Calculated properties

Crystal & Space group & System & Theory & Remark & Result \\
\hline
TiMo3S6Te2 & P3m1 & - & rVV10 & - & cell volume per atom 20.5 Å³ per atom \\
BAl$_2$As$_3$ & No. 156 & - & PET-OMAD-S+D3(BJ) (machine-learned potential) & - & cell volume per atom 19.3 Å³ per atom \\
ZnAlCu$_2$Mg$_8$ & No. 89 & +1% uniaxial deformation along [001] & SevenNet-l3i5 (machine-learned potential) & - & ΔE vs. the undeformed cell 0.367 meV/atom; stress along the uniaxial loading direction (positive for tension) 0.595 GPa \\
xenon (Xe) & No. 223 & - & LDA & without LO-TO splitting & highest Γ-point phonon frequency 81 1/cm \\
MgPbC$_2$O$_6$ & No. 148 & - & HISS & - & computed minimum direct energy gap 6.590 eV; hole effective mass (harmonic mean over directions) 2.083 mₑ; VRH shear modulus G 39.14 GPa; Young's modulus (Voigt–Reuss–Hill average) 102.8 GPa; elastic stiffness constant C$_{11}$ 198.4 GPa; elastic stiffness constant C$_{12}$ 72.93 GPa \\
CuPd$_2$Zn & No. 225 & - & r2SCAN+SOC & - & computed E$_g$ 0.00 eV \\
In$_4$P$_3$Sb & No. 215 & - & HSE06 & - & computed minimum direct energy gap 0.683 eV \\
CoRuZrSi$_2$ & No. 119 & - & SevenNet-0 (machine-learned potential) & - & VRH shear modulus G 49.21 GPa; Young's modulus (Voigt–Reuss–Hill average) 135.2 GPa; elastic stiffness constant C$_{11}$ 221.6 GPa; elastic stiffness constant C$_{12}$ 137.3 GPa; elastic stiffness constant C$_{13}$ 156.8 GPa; elastic stiffness constant C$_{33}$ 291.0 GPa \\
Zn$_2$Ni$_6$C & No. 225 & - & r2SCAN & - & computed E$_g$ 0.00 eV \\
HgCuNaSiS$_4$ & No. 82 & - & PET-MAD-S 1.6 (machine-learned potential) & - & elastic stiffness constant C$_{44}$ 23.28 GPa; Voigt-Reuss-Hill Poisson ratio ν$_{VRH}$ 0.351; longitudinal wave velocity of the polycrystalline aggregate 4.374 km/s; transverse sound velocity v$_t$ of the polycrystalline aggregate 2.094 km/s; Debye temperature from elastic constants 252.0 K \\
Si4Ge3C & P-43m & - & PBEsol & - & cell volume per atom 17.9 Å³ per atom \\
niobium dioxide fluoride (NbO$_2$F) & No. 9 & - & optB88-vdW & - & cell volume per atom 13.5 Å³ per atom \\